DFT results

Task: estimate the DFT-PBE result for ZnSn₂GeO₄ (space group Cm, No. 8) (ε_biax = -1.2% in the (100) plane).
Answer: longest Zn bond length in the first coordination shell 2.059 Å and ε⊥ (normal to the (100) plane) 0.241 %